{"compound": "gas-phase dissociative ionization e⁻ + IrCp(PH3) → IrCp + PH3⁺ + 2 e⁻", "method": "r2SCAN-D4//ωB97X-D3(BJ)", "remark": "not checked against measurements", "0 K thermochemical threshold energy [eV]": 12.19}
{"compound": "gas-phase dissociative electron attachment e⁻ + Rh(EtCp)(CO) → Rh(CO)⁻ + EtCp", "method": "ωB97M-V//ωB97X-D3(BJ)", "remark": "not checked against measurements; a ground state's spin is unsure", "0 K thermochemical threshold energy [eV]": 2.01}
{"compound": "dissociative attachment process e + C2H2 → H + C2H⁻ in the gas phase", "system": "parent molecule: acetylene", "method": "ωB97M-V//ωB97X-D3(BJ)", "remark": "not checked against measurements", "0 K thermochemical threshold energy [eV]": 2.67}
{"compound": "C2F4 + F⁻ channel of DEA to gaseous C2F5", "system": "parent molecule: pentafluoroethyl radical", "method": "PBE0-D3(BJ)//ωB97X-D3(BJ)", "remark": "not checked against measurements", "0 K thermochemical threshold energy [eV]": -0.07}
{"compound": "gas-phase dissociative electron attachment e⁻ + Co(EtCp)H → CoH + EtCp⁻", "method": "PBE0-D3(BJ)//ωB97X-D3(BJ)", "remark": "not checked against measurements", "0 K thermochemical threshold energy [eV]": 1.58}
{"compound": "gas-phase dissociative electron attachment e⁻ + SiCl3(Me-amd) → SiCl3 + Me-amd⁻", "system": "Me-amd: N,N'-dimethylacetamidinato", "method": "PBE0-D3(BJ)//ωB97X-D3(BJ)", "remark": "not checked against measurements", "0 K thermochemical threshold energy [eV]": 2.62}
{"compound": "gas-phase dissociative ionization e⁻ + BF3(py) → BF2(py) + F⁺ + 2 e⁻", "system": "py: pyridine", "method": "ωB97M-V//ωB97X-D3(BJ)", "remark": "not checked against measurements", "0 K thermochemical threshold energy [eV]": 23.18}
{"compound": "gas-phase dissociative electron attachment e⁻ + Ru(CO)2(CNMe) → Ru(CO)2⁻ + CNMe", "system": "CNMe: methyl isocyanide", "method": "ωB97M-V//ωB97X-D3(BJ)", "remark": "not checked against measurements", "0 K thermochemical threshold energy [eV]": 0.58}
{"compound": "gas-phase dissociative electron attachment e⁻ + BCl2(OMe) → BCl2 + OCH3⁻", "method": "CCSD(T)//ωB97X-D3(BJ)", "remark": "not checked against measurements", "0 K thermochemical threshold energy [eV]": 4.32}
{"compound": "ion-pair production in the gas phase (e + Ge(SiH3)2 → Ge(SiH3)⁺ + SiH3⁻ + e)", "method": "B2GP-PLYP-D3(BJ)//ωB97X-D3(BJ)", "remark": "not checked against measurements", "0 K thermochemical threshold energy [eV]": 8.73}
{"compound": "reaction Ag(NH3)(g) + e⁻ → Ag⁺(g) + NH3(g) + 2e⁻", "method": "r2SCAN-D4//ωB97X-D3(BJ)", "remark": "not checked against measurements", "0 K thermochemical threshold energy [eV]": 8.11}
{"compound": "gas-phase dissociative electron attachment e⁻ + Ge(iPr)Cl3 → Ge(iPr)Cl2⁻ + Cl", "method": "PBE0-D3(BJ)//ωB97X-D3(BJ)", "remark": "not checked against measurements", "0 K thermochemical threshold energy [eV]": 1.23}
{"compound": "gas-phase ion-pair formation e⁻ + ZnMePh → ZnMe⁺ + Ph⁻ + e⁻", "method": "ωB97M-V//ωB97X-D3(BJ)", "remark": "not checked against measurements", "0 K thermochemical threshold energy [eV]": 9.69}
{"compound": "gas-phase ion-pair formation e⁻ + Zn(iPr)2 → Zn(iPr)⁻ + iPr⁺ + e⁻", "method": "B2GP-PLYP-D3(BJ)//ωB97X-D3(BJ)", "remark": "not checked against measurements", "0 K thermochemical threshold energy [eV]": 9.06}
{"compound": "the gas-phase dissociative electron attachment e⁻ + AlMe2(CF3) → AlMe(CF3) + CH3⁻", "method": "r2SCAN-D4//ωB97X-D3(BJ)", "remark": "not checked against measurements", "0 K thermochemical threshold energy [eV]": 3.42}
{"compound": "gas-phase ion-pair formation e⁻ + MnCpF → MnF⁺ + Cp⁻ + e⁻", "method": "r2SCAN-D4//ωB97X-D3(BJ)", "remark": "not checked against measurements", "0 K thermochemical threshold energy [eV]": 9.53}
{"compound": "the gas-phase ion-pair formation e⁻ + SnF3I → SnF3⁻ + I⁺ + e⁻", "method": "ωB97M-V//ωB97X-D3(BJ)", "remark": "not checked against measurements", "0 K thermochemical threshold energy [eV]": 8.57}
{"compound": "gas-phase dissociative electron attachment e⁻ + SiMe3(OtBu) → SiMe3 + OtBu⁻", "method": "B2GP-PLYP-D3(BJ)//ωB97X-D3(BJ)", "remark": "not checked against measurements", "0 K thermochemical threshold energy [eV]": 3.26}
{"compound": "dissociative attachment process e + TaO(OH)3 → O + Ta(OH)3⁻ in the gas phase", "method": "r2SCAN-D4//ωB97X-D3(BJ)", "remark": "not checked against measurements", "0 K thermochemical threshold energy [eV]": 8.30}
{"compound": "dissociative (e, 2e) ionisation of an isolated Ga(allyl) molecule into allyl⁺ and atomic gallium", "method": "ωB97M-V//ωB97X-D3(BJ)", "remark": "not checked against measurements", "0 K thermochemical threshold energy [eV]": 10.26}
{"compound": "the gas-phase dissociative electron attachment e⁻ + Hf(SiH3)4 → Hf(SiH3)3⁻ + SiH3", "method": "r2SCAN-D4//ωB97X-D3(BJ)", "remark": "not checked against measurements; a ground state's spin is unsure", "0 K thermochemical threshold energy [eV]": 0.78}
{"compound": "the gas-phase dissociative electron attachment e⁻ + ZnEt(tBu) → Zn(tBu) + C2H5⁻", "method": "PBE0-D3(BJ)//ωB97X-D3(BJ)", "remark": "not checked against measurements", "0 K thermochemical threshold energy [eV]": 2.92}
{"compound": "the gas-phase dissociative electron attachment e⁻ + Y(OMe)3 → Y(OMe)2 + OCH3⁻", "method": "PBE0-D3(BJ)//ωB97X-D3(BJ)", "remark": "not checked against measurements", "0 K thermochemical threshold energy [eV]": 3.10}
{"compound": "gas-phase dissociative electron attachment e⁻ + InH2(NEt2) → InH(NEt2)⁻ + H", "method": "PBE0-D3(BJ)//ωB97X-D3(BJ)", "remark": "not checked against measurements", "0 K thermochemical threshold energy [eV]": 1.31}
{"compound": "gas-phase ion-pair formation e⁻ + 4-CF3C6H4NH2 → C7H6F2N⁺ (SMILES Nc1ccc([C](F)F)cc1) + F⁻ + e⁻", "system": "parent molecule: 4-(trifluoromethyl)aniline", "method": "r2SCAN-D4//ωB97X-D3(BJ)", "remark": "not checked against measurements", "0 K thermochemical threshold energy [eV]": 7.61}
{"compound": "the gas-phase dissociative electron attachment e⁻ + n-Si4H10 → SiH3SiH2SiH2 + SiH3⁻", "system": "parent molecule: tetrasilane", "method": "PBE0-D3(BJ)//ωB97X-D3(BJ)", "remark": "not checked against measurements", "0 K thermochemical threshold energy [eV]": 1.78}
{"compound": "gas-phase dissociative electron attachment e⁻ + InCl2(StBu) → InCl2⁻ + StBu", "method": "ωB97M-V//ωB97X-D3(BJ)", "remark": "not checked against measurements", "0 K thermochemical threshold energy [eV]": -0.37}
{"compound": "CCl3 + Cl⁻ channel of DEA to gaseous CCl4", "method": "r2SCAN-D4//ωB97X-D3(BJ)", "remark": "not checked against measurements", "0 K thermochemical threshold energy [eV]": -0.87}
{"compound": "electron-impact ion-pair formation from gas-phase BCl2(AsH3) producing BCl2⁻ and AsH3⁺", "method": "ωB97M-V//ωB97X-D3(BJ)", "remark": "not checked against measurements", "0 K thermochemical threshold energy [eV]": 8.66}
{"compound": "production of SiH3⁻ plus CH2SiH3 by dissociative attachment of a free electron to vapor-phase CH2(SiH3)2", "system": "parent molecule: 1,3-disilapropane", "method": "CCSD(T)//ωB97X-D3(BJ)", "remark": "not checked against measurements", "0 K thermochemical threshold energy [eV]": 2.33}
{"compound": "RuCl(CO)4 + Cl⁻ channel of DEA to gaseous RuCl2(CO)4", "method": "ωB97M-V//ωB97X-D3(BJ)", "remark": "not checked against measurements", "0 K thermochemical threshold energy [eV]": -0.39}
{"compound": "CHClI + Cl⁻ channel of DEA to gaseous CHCl2I", "method": "CCSD(T)//ωB97X-D3(BJ)", "remark": "not checked against measurements", "0 K thermochemical threshold energy [eV]": -0.42}